Computed values

Compound & Space group & System & Theory & Remark & Result \\
\hline
Ta4Rh5 & I4/mmm & - & r2SCAN+SOC & doubtful: it includes the strain energy of another functional's geometry & formation energy -0.54 eV/atom \\
TiNb2Ru3 & P4/mmm & - & PET-MAD-S 1.6 (machine-learned potential) & - & volume 15.5 Å³/atom \\
Cu3AgGa2Al2Te8 & C2 & - & HSE06 & - & formation energy -0.45 eV/atom \\
SrCaSiGeN2 & Pm & - & HSEsol & - & density of states within about 0.4 eV of the Fermi level 0.157 states/eV per atom \\
PdAl2 & - & (110) film, about 15 Å thick, with Cd for the outermost Al & HSE06 & - & calculated band gap 0.00 eV \\
HfZr2Ga2 & P4/mbm & - & r²SCAN & - & formation energy -0.60 eV/atom \\
MgCuSb & Cmc21 & neutral Li interstitial, 24-atom cell, from the pure elements & rVV10 & doubtful: it includes the strain energy of another functional's geometry & formation energy 0.39 eV \\
LiZrPtGa(110) & F-43m & 11.1 Å film & PET-OMAD-S+D3(BJ) (machine-learned potential) & - & surface energy 2.38 J/m2 \\
Ta2CN & P-6m2 & - & PBEsol & - & density of states within about 0.4 eV of the Fermi level 0.499 states/eV per atom \\
PdPbF6 & R-3 & Cl substituting for F, 1 in 24 & vdW-DF-cx & doubtful: it includes the strain energy of another functional's geometry & substitution energy 1.31 eV \\
RuCu2Al3 & P4/mmm & neutral C interstitial, 24-atom cell, from the pure elements & optB88-vdW & doubtful: it includes the strain energy of another functional's geometry & formation energy 2.85 eV \\
Ba2Au2SnAs(11-20) & P-6m2 & 6.9 Å film & PBEsol & - & density of states within about 0.2 eV of the Fermi level 0.795 states/eV per atom \\